Calculated properties

Crystal, Space group, Case, Functional, Remark, Result
Y4O3, I4/mmm, -, r2SCAN, -, density of states within about 0.2 eV of the Fermi level 0.605 states/eV per atom
orthorhombic Cd2SnGeP4, Aem2, -, PBEsol, -, energy relative to the I-4 order 26.92 meV/atom
cubic TaP (tantalum monophosphide), Fm-3m, -, PET-OMat-S (machine-learned potential), -, shear modulus (Hill average) 72.93 GPa; Young's modulus (Hill average) 192.8 GPa; energy relative to the I41md structure 517.8 meV/atom; Poisson's ratio (Hill average) 0.322; longitudinal speed of sound in a polycrystal 5.049 km/s; transverse speed of sound in a polycrystal 2.589 km/s
FeCl3 (iron(III) chloride), -, two-dimensional (2D) nanosheet, r2SCAN, not the ground state, mean distance to the nearest neighbour 2.385 Å; height between the outermost atoms 2.736 Å; lattice constant a 6.098 Å; mean distance from the Fe site to its 6 nearest neighbours 2.385 Å
γ′-tetracobalt nitride, -, +2.25% equibiaxial strain in (001), PBEsol+SOC, -, magnetic moment 1.25 μB/atom
monoclinic HfO2, P21/c, +3% shear strain between [010] and [001], r2SCAN, -, energy relative to the unstrained cell 3.349 meV/atom; shear stress 3.132 GPa
GdCuF6, R-3m, -, r2SCAN, doubtful, electron effective mass 1.19 m_e
tetragonal HfTiIr4Zn2, P4/mmm, "P4/mmm site ordering, fraction of unlike pairs = 100%", optB88-vdW, -, density of states within about 0.4 eV of the Fermi level 0.243 states/eV per atom
Ir4CuAuZn6, C2/m, C2/m order, vdW-DF2, doubtful, density of states within about 0.4 eV of the Fermi level 0.250 states/eV per atom
trigonal Fe9Al2In, P-3m1, -, HSE06, -, volume 13.6 Å³/atom
trigonal PbMg7S6Se2, P3m1, same cell size and shape as CdMg7S6Se2, r2SCAN, -, calculated smallest direct gap 2.181 eV
Hf2Cu2GeSiAs2, P-4m2, -, PBEsol, -, lowest optical phonon at the zone centre (negative if imaginary) 79.24 cm⁻¹
Y3AlTe6, R-3, at 4 GPa, evGW@r²SCAN, -, calculated smallest direct gap 1.899 eV
trigonal W2C (tungsten semicarbide), P-31m, -, PBEsol, -, density of states within about 0.2 eV of the Fermi level 0.566 states/eV per atom
cubic NbCoCu4, F-43m, +1.5% equibiaxial strain in (001), BEEF-vdW, -, volume 13.1 Å³/atom
Cd3PbSe2Te2, Fmm2, -, HISS, -, electron effective mass 0.26 m_e
rhombohedral Hf4Co2Cu, R-3m, -, r2SCAN, doubtful, mean distance to the nearest neighbour 2.638 Å; lattice constant c 21.28 Å
Hg3Mn3Se2Te4, P3m1, -, SevenNet-0 (machine-learned potential), without LO-TO splitting, highest zone-center phonon 199 cm-1
monoclinic C30H10F6N2O4S2, P2_1/c, at p = 4 GPa, HISS, -, calculated smallest direct gap 1.403 eV
monoclinic Mg2Cd3ZnS6, P2/m, -, SevenNet-0 (machine-learned potential), -, volume 19.8 Å³/atom
MoWGe2Si2, C2/m, at 2.5 GPa, PBEsol+DMFT, -, largest lasting moment of a d shell in the paramagnet 0.017 μB; largest instantaneous moment of a d shell 1.687 μB; mass enhancement of the quasiparticles 1.034
Bi2AsSeCl, I-4m2, at 0.5 GPa, LDA, -, volume 26.4 Å³/atom
orthorhombic KCr2F7, Cmmm, same cell size and shape as KTi2F7, PBEsol, -, density of states within about 0.2 eV of the Fermi level 0.229 states/eV per atom; spin polarisation near the Fermi level 100 %; largest spin moment on one atom 2.566 μB
tetragonal TaPt6Sn, P4/mmm, -4.5% equibiaxial strain in (001), LAK, -, density of states within about 0.2 eV of the Fermi level 0.574 states/eV per atom